DFT results

Cs2CdPH in P2_1/m, no. 11 was studied in r2SCAN+rVV10, where its shortest Cd–H distance equals 1.88 Å, its shortest Cd–P distance equals 2.52 Å and its shortest Cs–H distance equals 3.05 Å.